Calculated properties

Q: What does LDA give for LaPt<sub>5</sub> in P6/mmm, #191 (on the lattice of LaZn5)?
A: The density of states within about 0.2 eV of the Fermi level is 0.704 states/eV per atom.